First-principles data

We ran rev-vdW-DF2//r2SCAN+rVV10 on bis(ethylcyclopentadienyl)ruthenium adsorbed on a full inhibitor layer of (tert-butyl)(dimethylamino)dimethylsilane (bound by SiMe2(tBu)(NMe2) + H* → SiC6H15* + C2H7N; 2.1 per nm²) on a-SiO₂ slab with 4.1 surface OH per nm² (slab cell with a surface area of 1.45 nm²) (remark: not checked against measurements; one patch of a glass that a learned potential made; the slab has a lower form) and found that its adsorption energy for molecular (undissociated) adsorption, negative if favorable is -0.77 eV.

We ran rev-vdW-DF2//r2SCAN+rVV10 on the reaction [C6H6N]* + Ta(NtBu)(NMe2)3 → NMe2* + [C6H6N]Ta(NtBu)(NMe2)2 (Ta(NtBu)(NMe2)3 = (tert-butylimido)tris(dimethylamido)tantalum) at a full inhibitor layer of aniline (bound by aniline → C6H6N* + ½ H2; 5.4 per nm²), less one molecule per cell, on clean (111) facet of Cu (slab cell with a surface area of 1.48 nm²) (remark: not checked against measurements; a surface atom is drawn up, over an unknown barrier) and found that its ΔE, separated reactants → adsorbed products is 0.57 eV and its energy of the separated products relative to the separated reactants is 1.76 eV.

We ran r2SCAN+rVV10 on the reaction C5H13O2Si* + H2 → C5H14O2Si + H* at a full inhibitor layer of trimethoxy(propyl)silane (bound by Si(nPr)(OMe)3 + H* → SiC5H13O2* + CH4O; 1.8 per nm²) on TiN(111) with θ(O) = 1 at the next N sites and θ(H) = 1/3 on top of the O (slab cell with a surface area of 1.62 nm²) and found that its d(H–O) of the new bond in the product is 0.96 angstrom.

When the reaction C4H11O3Si* + H2O → Si(nBu)(OH)3 + OH* at a full inhibitor layer of butyltrihydroxysilane (bound by Si(nBu)(OH)3 → SiC4H11O3* + ½ H2; 5.1 per nm²) on clean (0001) facet of Ru (slab cell with a surface area of 1.57 nm²) is calculated with rev-vdW-DF2//r2SCAN+rVV10 (remark: r2SCAN+rVV10 missed its lab check on layers' densities and losses; a lower path may exist), the ΔE_TS (vs. separated reactants) is 0.65 eV.